First-principles data

compound & case & functional & remark & electric quadrupole coupling constant C_Q of the O-17 nucleus [MHz] \\
\hline
low-density non-crystalline InGaZnO$_{4}$ (mass density 5.53 g/cm³) & O atom (bonded to 1 In and 2 Ga at 1.88 to 2.18 Å), melt-quench model no. 6, without defects & HSE06 on r²SCAN geometries & such values missed their lab check; a learned potential made the glass & 4.11 \\